DFT results

- Ba2CaSrNb2O9 in P-3m1: MACE-MPA-0 (machine-learned potential) (remark: doubtful: the cell and its end members may not have kept one structure) ΔH_mix relative to Ba3SrNb2O9 (P-3m1) and Ca3SrNb2O9 (P-3m1) 25.92 meV/atom
- BaCa2SrNb2O9 in P-3m1, trigonal: DFT (PBEsol) (remark: doubtful: the cell and its end members may not have kept one structure) ΔH_mix relative to Ba3SrNb2O9 (P-3m1) and Ca3SrNb2O9 (P-3m1) -0.839 meV/atom